Calculated properties

Task: estimate the transition-state theory on optB88-vdW//r2SCAN+rVV10 result for pentakis(dimethylamido)tantalum adsorbed on a full inhibitor layer of butanethiol (bound by BuSH → C4H9* + S* + ½ H2; 2.7 per nm²), less one molecule per cell, on clean W(110) (1.48 nm² slab cell, gas phase at 10 Pa) (remark: not checked against measurements; the inhibitors move aside, over an unknown barrier; with estimated vibrations).
Answer: log10 of the equilibrium fractional coverage by the intact molecule, ignoring reactions (250 °C) -2.7

Q: What does transition-state theory on optB88-vdW//r2SCAN+rVV10 give for bis(tert-butylimido)bis(dimethylamido)molybdenum adsorbed on a full inhibitor layer of ethanol (bound by EtOH + OH* → C2H5O* + H2O; 5.4 per nm²), less one molecule per cell, on a-Al$_2$O$_3$ with an OH site density of 7.2 sites/nm² (1.11 nm² slab cell, gas phase at 10 Pa) (remark: not checked against measurements; crowded by its periodic images; one patch of a glass that a learned potential made; the slab has a lower form; with estimated vibrations)?
A: The log10 of the equilibrium fractional coverage by the intact molecule, ignoring reactions (250 °C) is -3.4.